According to r²SCAN, ordered ZrVSn0.25Ge0.75 in I4mm has a longitudinal sound velocity vl (polycrystalline) of 5.827 km s⁻¹, a vt (polycrystal) of 3.132 km s⁻¹ and a Debye temperature (elastic) of 400.7 K.